We ran SCAN on rock-salt tantalum carbide [No. 225] and found that its calculated bandgap energy is 0.00 eV.
When a (100)-oriented surface of cesium manganese phosphide (CsMnP) [No. 129] (d_slab = 9.5 Å) is calculated with DFT-LDA, the vacuum work function is 2.44 eV.